DFT results

Al1 N2 Sc1 (Pmc2_1) | HSE06 | lattice thermal conductivity along a at 300 K by the Boltzmann equation in HSE06 61.50 W/(m K) | lattice thermal conductivity along b at 300 K by the Boltzmann equation in HSE06 40.25 W/(m K) | lattice thermal conductivity along c at 300 K by the Boltzmann equation in HSE06 58.61 W/(m K) | free path beyond which half of the heat is carried at 300 K by the Boltzmann equation in HSE06 79.5 nm | mean lattice thermal conductivity with one isotope of each element at 300 K by the Boltzmann equation in HSE06 53.51 W/(m K) | share of the heat-carrying phonons' scattering that is by four-phonon collisions at 300 K by the Boltzmann equation in HSE06 3.0 %
Cd2 O1 Se1 (I-42d) | HSE06 | lattice thermal conductivity along a at 300 K by the Boltzmann equation in HSE06 4.32 W/(m K) | lattice thermal conductivity along b at 300 K by the Boltzmann equation in HSE06 4.32 W/(m K) | lattice thermal conductivity along c at 300 K by the Boltzmann equation in HSE06 3.98 W/(m K) | free path beyond which half of the heat is carried at 300 K by the Boltzmann equation in HSE06 64.3 nm | mean lattice thermal conductivity with one isotope of each element at 300 K by the Boltzmann equation in HSE06 4.27 W/(m K) | share of the heat-carrying phonons' scattering that is by four-phonon collisions at 300 K by the Boltzmann equation in HSE06 16.6 %
dolomite-type BaSn(BO3)2 | HSE06 | lattice thermal conductivity along a at 300 K by the Boltzmann equation in HSE06 5.53 W/(m K) | lattice thermal conductivity along b at 300 K by the Boltzmann equation in HSE06 5.53 W/(m K) | lattice thermal conductivity along c at 300 K by the Boltzmann equation in HSE06 2.77 W/(m K) | free path beyond which half of the heat is carried at 300 K by the Boltzmann equation in HSE06 28.3 nm | mean lattice thermal conductivity with one isotope of each element at 300 K by the Boltzmann equation in HSE06 4.66 W/(m K) | share of the heat-carrying phonons' scattering that is by four-phonon collisions at 300 K by the Boltzmann equation in HSE06 13.8 %; vs expt.: thermal conductivity = 5.4 W/(m K) (commercial low-temperature co-fired ceramic)
PtSiS (Pbca) | HSE06 | lattice thermal conductivity along a at 300 K by the Boltzmann equation in HSE06 35.18 W/(m K) | lattice thermal conductivity along b at 300 K by the Boltzmann equation in HSE06 33.29 W/(m K) | lattice thermal conductivity along c at 300 K by the Boltzmann equation in HSE06 22.98 W/(m K) | free path beyond which half of the heat is carried at 300 K by the Boltzmann equation in HSE06 217.4 nm | mean lattice thermal conductivity with one isotope of each element at 300 K by the Boltzmann equation in HSE06 31.20 W/(m K) | share of the heat-carrying phonons' scattering that is by four-phonon collisions at 300 K by the Boltzmann equation in HSE06 3.1 %